DFT results

When orthorhombic Al1 Cu3 [Cmmm] (constrained to the NiCu3 lattice) is calculated with GGA-PBEsol, the theoretical VBM–CBM gap is 0.00 eV.
When hexagonal As1 Pd1 Sr1 [P63/mmc] (constrained to the SrPdP lattice) is calculated with GGA-PBEsol, the theoretical VBM–CBM gap is 0.00 eV.
In experiments on Ge1 Se2 (amorphous), the optical gap is 2.2 eV (optical absorption). When orthorhombic Ge1 Se2 [Pbcn] is calculated with HISS (remark: doubtful), the theoretical VBM–CBM gap is 0.26 eV.
When Cu2CdSiSe4 [Pmn21] (+4.5% shear strain between [100] and [001]) is calculated with SCAN0, the theoretical VBM–CBM gap is 2.42 eV.
We ran r²SCAN on trigonal Ag2 In1 La1 O4 [P-3m1] and found that its theoretical VBM–CBM gap is 0.91 eV.
When ScFBrI [R3m] is calculated with HSE06+D3(BJ), the theoretical VBM–CBM gap is 2.59 eV.
When orthorhombic B1 Co1 Ni1 [Fmmm] is calculated with r²SCAN, the theoretical VBM–CBM gap is 0.00 eV.
When rhombohedral Cd4 Mg3 S5 Se2 [R3m] is calculated with r2SCAN0+SOC, the theoretical VBM–CBM gap is 3.49 eV.